Simulation summary

With PBEsol at r²SCAN's lattice, we obtain for a pair made of phosphorus on the nitrogen site and arsenic on the nitrogen site (P$_{N}$–As$_{N}$) in hexagonal GaN (charge 0, C1 symmetry, local vibrational mode: the 3rd highest of 3, mainly a stretch of Ga-P, in a phonon gap) (remark: its lab check passed, but had no case like this) a vibrational frequency in the harmonic approximation of 460 cm⁻¹. With optB86b-vdW, we obtain for a bilayer of WSiGeN4 (N-Si-N-W-N-Ge-N from the bottom) on WSi2N4 in AbBcBbA AbBcBbA stacking (sites lettered from the bottom, anions in capitals, strained to a common lattice) (remark: not checked against measurements) an energy relative to AbBcBbA BcCaCcB stacking of 62.01 meV per unit cell, an interlayer separation measured between the facing planes of atoms of 3.480 Å and a potential step ΔV (upper minus lower vacuum) of -542.3 mV. Calculations on the aqueous cleavage of the Si-C bond of SiH-CH2 at a corner of the cage Si4(CH2)6, whose other corners bear H (a cluster model of SiC) by acid hydrolysis with H3O⁺ (3 further explicit waters, etchant at 1 mol/L, dissociative path) with B3LYP-D4/C-PCM (remark: this method missed its lab check; probably too high, as the hydronium must stay beside the bond) yield a free energy difference at 25 °C between the two points that fix the ωB97M-V barrier (upper minus lower) of 167.7 kJ/mol. Calculations on an Ag monomer at a close-packed step on Ir(100) with GGA-PBEsol (remark: the same calculation in r2SCAN+rVV10 missed its lab check on metal adatoms) yield an adsorption energy of the adatom attached to the step from the lower terrace, free-atom reference (negative = bound) of -3.637 eV. With B3LYP-D4/C-PCM, we obtain for hydrolytic Si–N scission mediated by aqueous H$_{3}$PO$_{4}$ in a Si(NHSiH$_{3}$)$_{2}$F-NHSiH$_{3}$ cluster representing silicon nitride (3 additional explicit H₂O, etchant at 1 mol L⁻¹, associative reaction path) (remark: this method missed its lab check; ωB97M-V's Si-N barriers are far below those from measured etch rates) a free energy difference at 25 °C between the two points that fix the ωB97M-V barrier (upper minus lower) of 44.4 kJ/mol. With HSE06 ΔSCF on r²SCAN+rVV10 geometries, we obtain for a surface Cu atom (bonded to H and O; 0.9 Å below the adsorbate-free surface's top heavy atom) beside reacted SiH2(NEt2)2 (split into C8H21N2Si (on Cu and O) and H (on Cu)) on bare Cu$_{2}$O(111) surface (surface coverage 0.81 nm⁻²) (remark: its lab check passed, but had no case like this; another termination may be more stable; the surface is metastable, as it has a lower form; includes a rearrangement of the slab; other products may be lower; less sure for a transition metal in a compound) a Cu 2p3/2 relative binding energy (substrate line set to zero) of 0.55 eV. With HSE06 ΔSCF on r²SCAN+rVV10 geometries, we obtain for a surface Ti atom (bonded to 4 O, and to 2 N of the adsorbate; 1.4 Å below the adsorbate-free surface's top heavy atom) beside the adsorbed product of the step OH* + N2H4 → NHNH2* + H2O on hydroxyl-covered anatase TiO$_{2}$(001) with a terminal OH density of 4.7 × 10¹⁴ cm⁻² (surface coverage 0.78 nm⁻²) (remark: the real surface's full reconstruction is left out; the product may have lower forms; less sure for a transition metal in a compound) a Ti 2p3/2 relative binding energy (substrate line set to zero) of -0.94 eV. Calculations on substitutional osmium (Os$_{C}$) in C (Fd-3m) (charge +1, spin 1/2, about D2d symmetry, nucleus: C with 4 C at 1.52 to 1.56 Å, 2.58 Å from the atom with the most spin, mean of 4 alike) with HSE06 yield a principal ¹³C hyperfine coupling constant of smallest magnitude of 32.5 MHz, a ¹³C hyperfine principal value A$_{2}$ (intermediate in magnitude) of 32.6 MHz, a ¹³C hyperfine principal value A$_{zz}$ (largest in magnitude) of 45.0 MHz and a core contribution to A$_{iso}$(¹³C) of -3.33 MHz. Calculations on a Ga atom (bonded to 5 O; 3.75 Å from the defect) at an O vacancy (charge 0; the missing O was bonded to 2 In, 1 Ga and 1 Zn; nearest metals Zn at 1.4 Å, In at 1.8 Å, In at 2.3 Å, Ga at 2.7 Å and Ga at 3.8 Å) in amorphous multicomponent oxide with In, Ga and Zn cations in a mole ratio of 2:3:1 with r²SCAN (remark: not checked against measurements; a learned potential made the glass; with the core hole its sign may differ) yield an initial-state gallium 1s core-electron binding energy minus its mean value in the film without defects of -0.06 eV and an initial-state contribution to the Ga 1s binding energy shift, referenced to the same atom with no defect present of -0.23 eV. With r²SCAN+rVV10, we obtain for the reaction In-O-H* + SiMe3(NMe2) → In-O-SiMe3* + HNMe2 (next cycle's ligand exchange; following O-H* + InMe3 → O-InMe2* + CH4 and then O-InMe2* + H2O → O-InMe(OH)* + CH4 and then O-InMe(OH)* + H2O → O-In(OH)2* + CH4; the grafted In is bonded to one O and one OH of the surface) on α-cristobalite SiO$_{2}$(101) surface with 4.9 single silanol groups/nm² (lateral cell size 1.63 nm²) (remark: not checked against measurements; the starting surface has a lower form) a pre-reaction adsorption energy (negative = energetically favorable) of -0.91 eV, a reaction energy from separated reactants to separated products of -0.80 eV, an energy of the separated products relative to the separated reactants for the best site identified of -0.93 eV, a reaction energy ΔE from non-interacting reactants to adsorbed products, desorption not included of -1.67 eV and a desorption energy of the gas-phase product of 0.87 eV. Calculations on Si on Al's site next to Y on Al's site in wurtzite AlN (P63mc) (in its lowest form at each charge) with HSE06 (remark: not checked against measurements) yield a (1-/0) defect level above the top of the valence band of 5.37 eV, a rate of change with pressure of E$_{T}$ − E$_{V}$ for the (0/-1) level of 20 meV/GPa and a d(E$_{C}$ − E$_{T}$)/dp, 0/-1 level of 24 meV/GPa. With DD-r²SCAN, we obtain for rhenium on the gallium site (Re$_{Ga}$) in cubic GaP (total magnetic moment 1 μB for q = +1 and 0 μB for q = 0) (remark: such values missed their lab check) a vertical PL energy, conduction band electron captured by the defect at q = +1 of 1.84 eV, a vertical defect-to-conduction-band transition energy, initial charge 0 of 2.02 eV, a vertical emission energy for radiative hole capture at charge state 0 of 0.33 eV and a vertical optical ionization energy, hole to the valence band, initial charge state +1 of 0.51 eV.